{"formula": "amorphous InGaZnO4 with a low mass density of 4.75 g cm⁻³", "case": "O atom (bonded to 2 In and 1 Ga; 3.99 Å from the defect) at an O vacancy (charge +2; the missing O was bonded to 1 In, 1 Ga and 1 Zn; nearest metals Zn at 2.0 Å, In at 2.3 Å, Ga at 2.9 Å, Zn at 3.2 Å and Ga at 3.3 Å)", "xc": "LAK on r2SCAN geometries", "remark": "such values missed their lab check; a learned potential made the glass", "¹⁷O quadrupole coupling constant (C_Q) [MHz]": 4.06}
{"formula": "Mo substituting for Ni at the Σ5 (310)[001] symmetric tilt grain boundary in CsCl-type NiAl", "case": "one solute atom per 0.78 nm²", "xc": "r2SCAN", "remark": "not checked against measurements", "solute binding energy at the most stable site relative to a substitutional site in bulk NiAl, negative if bound [eV]": -1.26}
{"formula": "breakdown of Ti(NH)Br4 already adsorbed on N/Ti-terminated TiN(100) into TiBr4* and NH*", "xc": "harmonic transition-state theory on r2SCAN+rVV10//rev-vdW-DF2", "remark": "the same calculation in rev-vdW-DF2 missed its lab check on barriers", "log10 k_fwd (s⁻¹) at 200 °C": -11.3, "log10 k_fwd (s⁻¹) at 300 °C": -7.1, "log10 k_fwd (s⁻¹) at 400 °C": -4.2, "log10 of the reverse rate constant in s⁻¹ at 300 °C, per site at unit coverages": -4.2}
{"formula": "cubic diamond (carbon)", "case": "Ge_C–V_C pair, N↑ − N↓ equivalent to 1 μB at q = +1 and 2 μB at q = 0", "xc": "r2SCAN", "remark": "such values missed their lab check", "E(q = +1, R_eq of q = 0) − E(q = +1, R_eq of q = +1) [eV]": 0.03, "dimensionless Huang–Rhys coupling constant S for the defect relaxing in charge state +1 from its charge 0 geometry": 0.24, "effective harmonic phonon energy of the q = +1 potential energy curve in the +1/0 configuration coordinate diagram [meV]": 126, "E(q = 0, R_eq of q = +1) − E(q = 0, R_eq of q = 0) [eV]": 0.03, "dimensionless Huang–Rhys coupling constant S for the defect relaxing in charge state 0 from its charge +1 geometry": 0.25, "effective harmonic phonon energy of the q = 0 potential energy curve in the +1/0 configuration coordinate diagram [meV]": 130}
{"formula": "Si0.5Ge0.5(100)-(2×1), with one H on each dimer atom, then modified (H replaced by F: 3.3 per nm²)", "case": "recoil ejection of F from the surface, outermost F coordinated to 1 Si of the surface, one run after a 6.813 eV kick straight out along the normal, lateral cell area 1.22 nm², 0 K", "xc": "r2SCAN molecular dynamics", "force pulling the F atom back toward the surface at 6.77 fs [eV/Å]": 3.88, "force pulling the F atom back toward the surface at 14.89 fs [eV/Å]": 2.99, "force pulling the F atom back toward the surface at 23.89 fs [eV/Å]": 2.22, "force pulling the F atom back toward the surface at 35.89 fs [eV/Å]": 1.13, "force pulling the F atom back toward the surface at 50.89 fs [eV/Å]": 0.64, "force pulling the F atom back toward the surface at 67.39 fs [eV/Å]": 0.31}
{"formula": "reaction CH3C(CH2)C(CH3)CH3* → dmbd* + H* on Al-terminated RuAl(100)", "case": "dmbd: 2,3-dimethylbutadiene", "xc": "harmonic transition-state theory on rev-vdW-DF2", "remark": "this method missed its lab check on barriers", "log10 k_fwd (s⁻¹) at 200 °C": 1.8, "log10 k_fwd (s⁻¹) at 300 °C": 3.7, "log10 k_fwd (s⁻¹) at 400 °C": 5.0, "log10 of the reverse rate constant in s⁻¹ at 300 °C, per site at unit coverages": 2.3}
{"formula": "W (tungsten)", "sg": "Im-3m, cubic", "case": "[1-10]-oriented step edge on the (110) face, non-reconstructed (9 9 -2) vicinal slab, 1 ML step height, 14.2 Å terrace width", "xc": "PBEsol", "reduction in step energy per period due to relaxation [meV]": 487, "number of missing neighbors within 3.28 Å per step period, in excess of those of the terraces": 4, "repeat distance along the step [angstrom]": 4.46, "step height [angstrom]": 2.23}
{"formula": "TaN (tantalum nitride)", "sg": "P-6m2, hexagonal", "case": "Si impurity, element-rich limits at μ_i = μ_i(pure element) or where a vacancy formation energy reaches zero, other compounds neglected", "xc": "PBEsol on r2SCAN geometries", "remark": "the same calculation in r2SCAN missed its lab check; this route is in doubt", "activation energy for Ta-vacancy-mediated diffusion at equilibrium under Ta-rich conditions, referenced to the most stable site [eV]": 6.80, "equilibrium activation energy for diffusion by the Ta vacancy mechanism, relative to its most stable site (N-rich limit) [eV]": 3.77}
{"formula": "amorphous In-Ga-Zn oxide (In:Ga:Zn = 4:1:1)", "case": "O atom (bonded to 4 In; 3.52 Å from the defect) at an O vacancy (charge +2; the missing O was bonded to 3 In and 1 Zn; nearest metals In at 2.4 Å, In at 2.6 Å, Zn at 2.6 Å, In at 2.7 Å and In at 3.3 Å)", "xc": "r2SCAN", "remark": "such values missed their lab check; a learned potential made the glass", "¹⁷O quadrupole coupling constant (C_Q) [MHz]": -2.41, "electric field gradient asymmetry parameter": 0.89}
{"formula": "H interstitial near the Al2O3/4H-SiC(0001) interface", "case": "2.5 Å into the 4H-SiC from interface 1, the Si face, (0001), of 4H-SiC against Al2O3, bonded to 1 C + 1 Si at charge +1, bonded to 3 Si at charge -1", "xc": "HSE06", "remark": "one site in one model; its depth differs with its charge; this method missed its lab check; includes rebonding", "mass-weighted structural difference between the equilibrium geometries in charge states +1 and -1 [amu^½ Å]": 3.7}
{"formula": "F(ads) on bare Pt(111), atomic adsorption", "case": "coverage of 0.94 × 10¹⁴ cm⁻²", "xc": "RPBE", "minimum F-Pt distance between adsorbate F and surface Pt [angstrom]": 1.99}
{"formula": "a-SiO2 (4.1 OH/nm²)", "case": "full inhibitor layer of bis(dimethylamino)dimethylsilane (bound by SiMe2(NMe2)2 + H* → SiC4H12N* + C2H7N), 1.45 nm² supercell, coverage of 2.1 molecules/nm²", "xc": "r2SCAN+rVV10", "remark": "one patch of a glass that a learned potential made; the slab has a lower form", "highest occupied state of the slab referenced to the vacuum level [eV]": -5.10, "slab CBM vs. vacuum [eV]": -1.26}